Computed values

| Compound | Case | Method | Remark | NQCC C_Q for Ga-71 [MHz] |
|---|---|---|---|---|
| amorphous Ga-Zn-O with Ga:Zn = 2:1 | Ga atom (bonded to 4 O; 2.51 Å from the defect) at an O vacancy holding two H (charge +2; as one H on metal and a hydroxyl; the missing O was bonded to 2 Ga and 1 Zn; nearest metals Ga at 1.7 Å, Zn at 2.0 Å, Ga at 2.5 Å, Zn at 2.9 Å and Ga at 3.1 Å) | HSE06 on r2SCAN geometries | such values missed their lab check; a learned potential made the glass; includes a lasting rearrangement of the glass | 24.6 |